Within r2SCAN, without spin-orbit coupling, averaged at 300 K, over all directions, Be8Cd8Si16BiAs31 (P1) is found to have a mean hole effective mass mh* of 0.47 mₑ. Ac3Cu (Pnma) was studied in r2SCAN meta-GGA, where its E_f equals -0.06 eV atom⁻¹. The (11-20) surface plane of Nb4BaO11 (P6_322) was studied in r2SCAN meta-GGA, where its E_surf equals 0.83 J/m^2. Within r2SCAN meta-GGA, the (101) surface of Li2CaHfF8 (I-4) is found to have an E_surf of 0.68 J/m^2. The (011) surface plane of Al7MgBa2 (C222) was studied in r2SCAN+rVV10, where its E_surf equals 0.98 J/m^2. Ag2HgGeTe2Se2 (C2) was studied in G0W0 with spin-orbit coupling, where its theoretical bandgap energy equals 0.37 eV. An interstitial F atom in GaCo5 (C2/m) was studied in r2SCAN meta-GGA, where its binding energy Eb of one inserted F atom equals -0.39 eV, its relaxation volume of one F interstitial equals 13.7 Å³ and its change in total magnetic moment of the cell on adding one F atom equals 0.46 Bohr magnetons. Within HSE06 hybrid DFT, V2AgO6 (P-1) (remark: the magnetic order is undecided) is found to have a magnetic moment per atom of 0.11 μ_B/atom. PrAlTeO6 (P-31c) was studied in r2SCAN meta-GGA, where its ρ equals 5.65 g cm⁻³ and its decomposition energy ΔEd (compound minus competing phases) equals -18 meV per atom. Within r2SCAN meta-GGA, chalcopyrite CuBSe2 (I-42d) is found to have an elongation of the equilibrium crystal habit of 1.35, a Wulff shape flatness of 1, a fractional area of the dominant set of symmetry-equivalent faces on the Wulff polyhedron of 55 %, a mean surface energy of the equilibrium morphology of 0.33 J/m^2, a formation energy of a 5 nm nanoparticle of -0.139 eV atom⁻¹ and a sphericity (Wulff construction) of 0.88. Within r2SCAN meta-GGA, ReAs4 (P-1) is found to have a bulk elastic modulus of 123 GPa. Within r2SCAN+rVV10, 3R-ScCuO2 is found to have an E_f of -2.62 eV atom⁻¹. SiSe (Pmna) was studied in G0W0 with spin-orbit coupling, where its theoretical bandgap energy equals 1.66 eV. CrV2O5 (Cc) was studied in r2SCAN+U, where its theoretical bandgap energy equals 0.58 eV. The (101) surface plane of GaPd5P (P4/mmm) was studied in r2SCAN meta-GGA, where its E_surf equals 1.47 J/m^2. Within r2SCAN meta-GGA, AgCdGaTe3 (Cm) is found to have a modulus of elasticity in shear of 16 GPa and a Young's modulus of elasticity of 42 GPa.